DFT results

Compound  Symmetry  Theory  Remark  Formation energy per atom [eV/atom]
Ga₂In₅As₂Sb₅  R3m  optB88-vdW  doubtful: it includes the strain energy of another functional's geometry  -0.1
intermetallic Co₃Ga₂Sn₂  R3̄m  PET-OMat-S (machine-learned potential)  -  -0.1
intermetallic Au₃AgIn₂  P3m1  HSE06  doubtful: it includes the strain energy of another functional's geometry  0.0
AgSbO2  Pma2  TM  doubtful: it includes the strain energy of another functional's geometry  -0.9
CuKRb₂Cs₂Sb₂  R3̄m  r²SCAN  -  -0.5
Hf2ZrSn2Se10  P-3m1  rev-vdW-DF2  -  -0.9
KInBa2Br6  R3  BLYP  doubtful: it includes the strain energy of another functional's geometry  -2.1
RuPd3Ir2Si3  Ima2  TM  doubtful: it includes the strain energy of another functional's geometry  -0.5
GeSb2S4  I-4m2  r²SCAN  -  -0.1
strontium gold arsenide (SrAuAs)  P6̄m2  PBEsol  -  -0.9
intermetallic SrRuAl₂  Cmcm  SCAN+rVV10  doubtful: it includes the strain energy of another functional's geometry  -0.4
lanthanum vanadium silicide (La₂V₂Si₃)  C2/m  rMS-RPBEl  doubtful: it includes the strain energy of another functional's geometry  -0.3
Ta2CN  P4/mmm  PBEsol  -  -0.9
HAlS₂  Pmn2₁  r2SCAN+rVV10  doubtful: it includes the strain energy of another functional's geometry  -0.9
intermetallic Ti₂Ag₃  I4/mmm  rMS-RPBEl  doubtful: it includes the strain energy of another functional's geometry  0.0
titanium tantalum aluminum carbide (Ti₃TaAl₂C₂)  P3̄m1  PBEsol  -  -0.7
intermetallic Cu₂CoAl₃  P4/mmm  LDA  doubtful: it includes the strain energy of another functional's geometry  -0.4
Hf₃TeS₅  P31m  HSE06+D3(BJ)  doubtful: it includes the strain energy of another functional's geometry  -1.7
intermetallic Fe₇Co  Pmmm  r²SCAN  -  -0.1
intermetallic Co₂NiAl  P4/mmm  MACE-MPA-0 (machine-learned potential)  -  -0.3
intermetallic MgNbCo₂  Fm3̄m  PBEsol  -  -0.1
stannite-type SnCdCu₂Se₄  -  PBEsol  -  -0.3
Al₅In₂Sb₆As  R3m  LDA  doubtful: it includes the strain energy of another functional's geometry  -0.1
ordered In₀.₄Ga₀.₂Al₀.₄Sb  I4̄m2  PET-OMAD-S (machine-learned potential)  -  -0.1